DFT results

At the r2SCAN level, Cd on Ru's site at the top of the slip by 1/3[-12-10] on (10-10) in Ru (space group P6$_{3}$/mmc, No. 194) (remark: not checked against measurements; the reference site may not be converged) shows a segregation energy (on the site nearest the fault plane, negative if bound) of -0.725 eV.
At the r2SCAN level, Ge on Si's site at the coherent twin boundary on (111) in SiC (space group F-43m) (a rotation twin, charge 0) (remark: not checked against measurements) shows a segregation energy (on the site nearest the fault plane, negative if bound) of -0.018 eV and a change in the fault energy per 1% of sites (estimated for a dilute random solution) of 0.2 mJ/m².
According to HSE06 on r2SCAN geometries (VASP), Sb on As's site at the intrinsic stacking fault on (111) in GaAs (space group F$\bar{4}$3m, No. 216) (defect charge of 0) (remark: not checked against measurements) has a segregation energy (on the site nearest the fault plane, negative if bound) of -0.023 eV.
According to r2SCAN, Rh on Cu's site at the extrinsic stacking fault on (111) in Cu (space group Fm-3m) (remark: not checked against measurements) has a segregation energy (on the site nearest the fault plane, negative if bound) of 0.023 eV and a segregation energy (on the lowest site near the fault, negative if bound) of 0.008 eV.
According to r2SCAN (VASP), interstitial Na at the I3 (T2) stacking fault on (0001) in Ge (space group P63/mmc) (charge +1) (remark: not checked against measurements) has a segregation energy (on the lowest site in or beside the fault, negative if bound) of 0.016 eV.
According to HSE06 on r2SCAN geometries, Te on O's site at the inversion domain boundary of the type IDB* on (10-10) in ZnO (space group P6$_{3}$mc, No. 186) (defect charge of 0) (remark: not checked against measurements) has a segregation energy (on the site nearest the fault plane, negative if bound) of 0.093 eV and a segregation energy (on the lowest site near the fault, negative if bound) of -0.021 eV.
According to r2SCAN (VASP), Sb on Si's site at the intrinsic stacking fault on (111) in Si (space group Fd$\bar{3}$m, No. 227) (defect charge of +1) (remark: not checked against measurements; may be wrong, to judge by measurements) has a segregation energy (on the site nearest the fault plane, negative if bound) of -0.050 eV.
At the RPBE on r2SCAN geometries level, Fe on Al's site at the intrinsic stacking fault on (111) in Al (space group Fm$\bar{3}$m, No. 225) (remark: not checked against measurements; the reference site may not be converged) shows a segregation energy (on the site nearest the fault plane, negative if bound) of 0.093 eV and a segregation energy (on the lowest site near the fault, negative if bound) of -0.066 eV.
At the PBEsol on r2SCAN geometries level, Cd on Ir's site at the intrinsic stacking fault on (111) in Ir (space group Fm$\bar{3}$m, No. 225) (remark: not checked against measurements) shows a segregation energy (on the site nearest the fault plane, negative if bound) of -0.296 eV.
According to PBEsol on r2SCAN geometries, Cr on Ni's site at the antiphase boundary on (112) in NiAl (space group Pm$\bar{3}$m, No. 221) (one half-crystal displaced by 1/2[11$\bar{1}$] relative to the other) (remark: not checked against measurements; this method finds another magnetic state) has a segregation energy (on the site nearest the fault plane, negative if bound) of -0.408 eV.
At the BEEF-vdW on rescaled rev-vdW-DF2 geometries level, C in place of one Si atom 0.6 Å below the Co/Si-terminated CoSi(100) surface (C relaxes off the site) (remark: the same calculation in rev-vdW-DF2 missed its lab check on pure metals) shows a segregation energy (from the like site 4.4 Å deep, negative if this site is favored) of -0.89 eV.